Simulation summary

Ni3S4 (Fd-3m) by r2SCAN => density 4.84 g/cm³, energy above competing phases -42 meV/atom, cohesive energy 4.17 eV/atom, states at Fermi level 0.41 per eV per atom [lab value: density 4.732 g/cm³ (spinel, from unit cell)]
MoOsIr (P21/m) by r2SCAN => density 18.27 g/cm³, energy above competing phases -12 meV/atom, states at Fermi level 0.58 per eV per atom
SmLiS2 (#166) by PBEsol (remark: 4f levels left out) => theoretical least direct gap 2.49 eV
CdI2-type VCl2 (#164) by r2SCAN+U => largest atomic moment 2.49 μB, magnetisation 0.00 T, lead of parallel spins over the best other order -27 meV per magnetic atom
FrIF (#139) by HSE06 => theoretical least direct gap 2.91 eV
Ca2BCN (Cm) by r2SCAN+rVV10 => energy of formation -0.8 eV per atom
δ-Al3Pd2 by r2SCAN => shear modulus 74 GPa, Young's modulus 189 GPa
Mg3Au5 (Cmmm) by r2SCAN => energy of formation -0.5 eV per atom